## AgBiSnSe$_4$ (space group No. 74)
r2SCAN+rVV10 results
occupied Sn 5s band center relative to the Fermi level: -7.91 eV
5p orbital population per Sn atom (occupied states): 2.0
4p orbital population per Se atom (occupied states): 4.6
occupied Se 4p band center relative to the Fermi level: -2.51 eV

## Sc$_4$InC$_2$Bi (space group No. 187)
DFT-r2SCAN results
occupied C 2p band center relative to the Fermi level: -2.28 eV
6s orbital population per Bi atom (occupied states): 1.8
occupied Bi 6s band center relative to the Fermi level: -11.46 eV
6p orbital population per Bi atom (occupied states): 3.6
occupied Bi 6p band center relative to the Fermi level: -3.25 eV

## Ba2InGeTe5 (space group Cmc21)
r2SCAN+rVV10 results
occupied Ge 4s band center relative to the Fermi level: -7.36 eV
4p orbital population per Ge atom (occupied states): 2.2
5s orbital population per Te atom (occupied states): 1.8
occupied Te 5s band center relative to the Fermi level: -10.41 eV
5p orbital population per Te atom (occupied states): 4.7
occupied Te 5p band center relative to the Fermi level: -1.77 eV

## Gd$_2$TeI$_2$ (space group No. 166)
r2SCAN+rVV10 results
occupied Te 5p band center relative to the Fermi level: -4.55 eV
5p orbital population per I atom (occupied states): 5.2
occupied I 5p band center relative to the Fermi level: -4.45 eV

## Na$_4$Ce$_3$MnSe$_8$ (space group No. 166)
r2SCAN+rVV10 results
occupied Se 4p band center relative to the Fermi level: -2.33 eV

## La$_4$GeSbSe$_2$ (space group No. 10)
r2SCAN+rVV10 results
occupied Se 4p band center relative to the Fermi level: -4.03 eV

## CuIn$_4$SbS$_8$ (space group No. 160)
DFT-r2SCAN results
occupied Sb 5s band center relative to the Fermi level: -7.93 eV
5p orbital population per Sb atom (occupied states): 2.2
3p orbital population per S atom (occupied states): 4.7
occupied S 3p band center relative to the Fermi level: -3.45 eV

## Sr2SnBi4 (space group P-4m2)
r2SCAN+rVV10 results
occupied Bi 6p band center relative to the Fermi level: -2.11 eV